{"formula": "NaAlAsI", "sg": "Fmmm, orthorhombic", "case": "-1% biaxial strain in the (010) plane", "xc": "PBE", "maximum distance from Na to its first-shell neighbors [Å]": 3.483, "ε_⊥ (normal to the (010) plane) [%]": 0.452}
{"formula": "alpha-NaN3", "case": "at 4.5 GPa", "xc": "PBEsol", "maximum distance from Na to its first-shell neighbors [Å]": 2.411, "volume change [%]": -16.14}
{"formula": "Na2H3CO4F", "sg": "P21/m", "case": "-1% biaxial strain in the (010) plane", "xc": "r2SCAN", "maximum distance from Na to its first-shell neighbors [Å]": 2.451, "ε_⊥ (normal to the (010) plane) [%]": 0.688}
{"formula": "Na4SeSO8", "sg": "F222", "case": "-1.2% uniaxial strain along [100]", "xc": "r2SCAN", "maximum distance from Na to its first-shell neighbors [Å]": 2.557, "mean ε_trans [%]": 0.350}
{"formula": "NaLi2F3", "sg": "P2/m", "case": "+1% biaxial strain in the (010) plane", "xc": "PBEsol", "maximum distance from Na to its first-shell neighbors [Å]": 2.215, "ε_⊥ (normal to the (010) plane) [%]": -0.635}
{"formula": "Na6LiAgS4", "sg": "C2/m, monoclinic", "case": "-2% biaxial strain in the (010) plane", "xc": "PBEsol", "maximum distance from Na to its first-shell neighbors [Å]": 3.567, "ε_⊥ (normal to the (010) plane) [%]": 1.970}
{"formula": "Na3SbAs2Cl2", "sg": "Fmm2, orthorhombic", "case": "at 4.5 GPa", "xc": "PBEsol", "maximum distance from Na to its first-shell neighbors [Å]": 3.286, "volume change [%]": -12.12}
{"formula": "KNaH2Te2", "sg": "Pm, monoclinic", "case": "+1.2% uniaxial strain along [010]", "xc": "PBE", "maximum distance from Na to its first-shell neighbors [Å]": 3.970, "mean ε_trans [%]": -0.229}
{"formula": "Na2HPO4", "sg": "P21, monoclinic", "case": "-1% uniaxial strain along [010]", "xc": "r2SCAN", "maximum distance from Na to its first-shell neighbors [Å]": 2.781}
{"formula": "NaVO2", "sg": "C2/m, monoclinic", "case": "+2.4% biaxial strain in the (100) plane", "xc": "PBEsol", "maximum distance from Na to its first-shell neighbors [Å]": 2.384, "ε_⊥ (normal to the (100) plane) [%]": -1.880}
{"formula": "Na5H7Se4O18", "sg": "P-1, triclinic", "xc": "r2SCAN", "maximum distance from Na to its first-shell neighbors [Å]": 2.924}
{"formula": "Ag2Na2Cl3Br", "sg": "Pmm2", "case": "+2.4% biaxial strain in the (001) plane", "xc": "PBE", "maximum distance from Na to its first-shell neighbors [Å]": 3.001, "ε_⊥ (normal to the (001) plane) [%]": -2.215}
{"formula": "NaFeMnO4", "sg": "Imma, orthorhombic", "case": "-1.5% uniaxial strain along [001]", "xc": "PBE", "maximum distance from Na to its first-shell neighbors [Å]": 2.173, "mean ε_trans [%]": 0.625}
{"formula": "Na4SnO4", "sg": "P-1, triclinic", "case": "-1.5% uniaxial strain along [001]", "xc": "PBEsol", "maximum distance from Na to its first-shell neighbors [Å]": 2.608, "mean ε_trans [%]": 0.470}
{"formula": "NaHZnP2O7", "sg": "P-1", "xc": "PBE", "maximum distance from Na to its first-shell neighbors [Å]": 2.830}
{"formula": "Na2Bi2S3Se", "sg": "Imm2, orthorhombic", "xc": "PBE", "maximum distance from Na to its first-shell neighbors [Å]": 3.176}